the Sc2MgB6(10-10) surface (P6/mmm) (t_film = 18.6 Å) was studied in HSEsol, where its calculated electronic band gap equals 0.00 eV.
the YSeO3F(0 1 0) surface (P21/m) (t_film = 3.5 Å) was studied in HISS, where its calculated electronic band gap equals 5.63 eV.
The (11-20) surface of LaNiGe (P63/mmc) (6.2 Å film) was studied in HISS, where its calculated electronic band gap equals 0.00 eV.
Ni3AgCu2O6 (C2/m) was studied in EV93, where its calculated electronic band gap equals 0.00 eV.
the ordered ScTe0.5Se0.5(11-20) surface (P-6m2) (t_film = 5.8 Å) was studied in HSE, where its calculated electronic band gap equals 0.00 eV.
Within GGA-PBEsol, ordered NbMnNiAl0.75Ga0.25 (P-43m) is found to have a calculated electronic band gap of 0.00 eV.
the AlFe2(1 0 0) surface (I4/mmm) (t_film = 7.2 Å) was studied in GGA-PBEsol, where its calculated electronic band gap equals 0.00 eV.
NbAgCs2S4 (Fddd) was studied in HISS+SOC, where its calculated electronic band gap equals 3.59 eV.